Computed values

r²SCAN gives GaNiTa (P-62m, no. 189) ((0001)-plane biaxial strain: +2%, cell clamped out of plane) a density of states within about 0.2 eV of the Fermi energy of 0.459 states/eV per atom, an E_strained − E_unstrained of 14.43 meV/atom and an average in-plane stress (tensile positive) of 8.035 GPa.

MACE-MPA-0 (machine-learned potential) predicts that Ni3Cu5 (Cmmm, no. 65) has an average volume per atom of 11.6 Å^3/atom.